Computed values

threefold-coordinated Si atom bonded to two O and one Si near the interface of SiO2 on Si0.75Ge0.25(110) strained to the in-plane lattice constant of Si, at a depth of 1.4 Å in amorphous SiO2 from interface 1
functional: HISS
remark: one site in one model; the same calculation in HSE06 missed its lab check
thermodynamic charge transition level ε(+1/0) referenced to the Si0.75Ge0.25 valence band maximum: 0.49 eV

interstitial hydrogen close to the interface of a HfO2/SiO2 bilayer on (001)-oriented Si0.75Ge0.25 biaxially strained to the Si lattice constant, 0.7 Å into the amorphous SiO2 from interface 4, the lower (001) face of Si0.75Ge0.25 against SiO2, bonded to 1 O at charge +1, bonded to 1 Si at charge -1
functional: DFT (r2SCAN)
remark: one site in one model; one charge is only metastable; the defect moves or rebonds away from this site; not converged with the cell's size; its depth differs with its charge; the same calculation in HSE06 missed its lab check
thermodynamic charge transition level ε(0/-1) referenced to the Si0.75Ge0.25 valence band maximum: -1.01 eV

interstitial H near the interface of pseudomorphic Si0.75Ge0.25 on Si(001), 4.1 Å into the Si0.75Ge0.25 from interface 1, bonded to 1 Ge + 1 Si at charge +1, bonded to 1 Si at charge -1
functional: TASK
remark: one site in one model; a metastable level in HSE06; the same calculation in HSE06 missed its lab check
thermodynamic charge transition level ε(+1/0) referenced to the Si0.75Ge0.25 valence band maximum: 0.50 eV
thermodynamic charge transition level ε(0/-1) referenced to the Si0.75Ge0.25 valence band maximum: 0.16 eV